First-principles data

An O atom (in C3H5O; bonded to C, and to Si of the surface) of reacted EtCOOH (split into C3H5O (on Co and Si) and OH (on Si)) on clean CoSi2(111) surface with Si–Co–Si trilayer termination (surface concentration Γ = 0.91 nm⁻²) was studied in r2SCAN ΔSCF on r2SCAN+rVV10 geometries (remark: its lab check passed, but had no case like this; other products may be lower), where its O 1s binding energy (referenced to the Fermi level, calibrated to one measured line) equals 531.70 eV.
Within HSE06 on r2SCAN geometries, an O atom (bonded to 1 In and 2 Ga; 2.61 Å from the defect) at an O vacancy holding one H (charge -1; as H on metal; the missing O was bonded to 2 In and 2 Zn; nearest metals Zn at 1.7 Å, Zn at 1.9 Å, In at 2.7 Å, In at 2.7 Å and Ga at 3.2 Å) in amorphous InGaZnO4 (cooled at 270 K/ps) (remark: such values missed their lab check; a learned potential made the glass; metals trap two of the electrons, and in HSE06 such forms are almost never as stable as charge +1; includes a lasting rearrangement of the glass) is found to have a C_Q (e²qQ/h) of ¹⁷O of 4.96 MHz.
N in place of O at the 180° domain wall on (100) in polar orthorhombic (Pca21) HfO2 (with the tetragonal pattern reversed and the polar layers in register, charge -1, defect at (0.25, 0.75, 0.25) of the non-polar parent's cell, 3-fold O site, one defect per 51 Å² of wall, wall moving with oxygen crossing the cation plane) was studied in PBEsol on r2SCAN+rVV10 geometries (remark: not checked against measurements; uncorrected for its images' field, which can attract the wall), where its domain-wall step barrier through the defect, easier direction equals 0.061 eV, its ΔE‡ of the domain-wall step through the defect, harder direction equals 0.249 eV, its largest overall uphill energy for the domain wall to get past the defect, easier of the two directions equals 0.185 eV and its maximum cumulative energy rise as the domain wall passes the defect, harder direction equals 0.249 eV.
the reaction SiBrN(CH3)2* → SiN(CH3)2* + Br* on Si-terminated C54-TiSi2(111) was studied in r2SCAN+rVV10//rev-vdW-DF2 (remark: not checked against measurements), where its energy change of the surface reaction, each species adsorbed on its own equals 0.29 eV.
An O atom (bonded to 2 O) of intact adsorbed O3 on (2×1)-reconstructed Si0.5Ge0.5(100) with each dimer atom capped by a single H (surface concentration Γ = 0.82 nm⁻²) was studied in PBEsol ΔSCF on r2SCAN+rVV10 geometries (remark: one random arrangement of the alloy; at best metastable, as a reacted form is lower; a bond of the surface opens; less sure, as electrons probably drifted into a level that the hole pulls down), where its E_B(O 1s) (adsorbate-free surface E_vac = 0, calibrated to one experimental line) equals 538.13 eV.
Within LAK with a full core hole on r2SCAN geometries, an O atom (neighbours Ga at 1.83 Å (which has 4 O), Ga at 2.02 Å (4 O), Zn at 2.12 Å (4 O), In at 2.14 Å (5 O); 1.69 Å from the defect) at an O vacancy (charge +2; the missing O was bonded to 1 In, 1 Ga and 2 Zn; nearest metals Ga at 1.9 Å, In at 2.4 Å, Zn at 2.4 Å, Zn at 2.9 Å and Zn at 3.0 Å) in amorphous multicomponent oxide with In, Ga and Zn cations in a mole ratio of 3:1:2 (remark: such values missed their lab check; a learned potential made the glass; includes a lasting rearrangement of the glass) is found to have an O K-edge XAS onset shift vs. the same atom in the defect-free structure of 0.50 eV and an O K-edge absorption centroid shift relative to the same atom without the defect of 0.35 eV.
A Si dangling bond (backed by three Si, a centre of the Pb family) near the interface of Si2N2O layer on Si(001) (0.8 Å into the Si from interface 1, total charge 0, reaction: Si• + HF → Si-F + H) was studied in r2SCAN+rVV10 (remark: one path at one site in one model; the released atom ends up bonded, not free; an end point may not be fully relaxed; the path dips below its start; not checked against measurements), where its forward activation energy equals 0.83 eV and its energy change of the reaction (products minus reactants) equals -0.97 eV.
An N atom (bonded to 2 C and Si, and to Hf of the surface; one of 2 alike) of intact adsorbed SiMe2(NMe2)2 on bare m-HfO2(-111) surface (surface concentration Γ = 0.76 nm⁻²) was studied in r2SCAN ΔSCF on r2SCAN+rVV10 geometries (remark: not checked against measurements; at best metastable, as a reacted form is lower), where its N 1s binding energy shift relative to N bonded to 2 C and one Si in gas-phase SiMe2(NMe2)2 equals 0.88 eV, its N 1s XPS binding energy shift due to initial-state effects, relative to N attached to 2 C and Si in bis(dimethylamino)dimethylsilane (BDMADMS) vapor equals 2.23 eV and its final-state contribution to the N 1s binding-energy shift relative to N bonded to 2 C and Si in gas-phase SiMe2(NMe2)2 equals -1.35 eV.